Calculated properties

tetragonal MgLu2Zn intermetallic (P4/mmm) (on the lattice of MgLa2Zn) was studied in HSE06 hybrid DFT, where its lowest optical phonon at the zone centre (negative if imaginary) equals 57.37 cm⁻¹.